Calculated properties

According to PET-OMAD-S (machine-learned potential), Fe2Si2Y (I4/mmm) has a bulk modulus of 142 GPa.
According to DFT-PBEsol, CsMg4Sb3 (P4/mmm) has a bulk modulus of 23 GPa.
According to MACE-MPA-0 (machine-learned potential), AgLiO6Ta2 (R3) has a bulk modulus of 112 GPa.
At the PET-OMat-S (machine-learned potential) level, ordered ScSe0.5S0.5 (R-3m) shows a bulk modulus of 87 GPa.
At the PET-OMat-S (machine-learned potential) level, AlMoPd6 (P4/mmm) shows a bulk modulus of 169 GPa.
At the DFT-PBEsol level, AuSnSrZn2 (Imm2) shows a bulk modulus of 65 GPa.
At the DFT-PBEsol level, N2ScZr (R-3m) shows a bulk modulus of 240 GPa.
According to DFT-PBEsol, AgAlMo3Ti3 (R3) has a bulk modulus of 176 GPa.
According to PET-MAD-S 1.6+D3(BJ) (machine-learned potential), Cu4SSe7Sn2Zn2 (P1) has a bulk modulus of 64 GPa.
According to DFT-PBEsol, In2PdZr (P4/mmm) has a bulk modulus of 119 GPa.
At the DFT-PBEsol level, Ga3Rh2RuSc3 (P-62m) shows a bulk modulus of 137 GPa.
At the DFT-PBEsol level, Ge3Si2Sn (I-4m2) shows a bulk modulus of 70 GPa.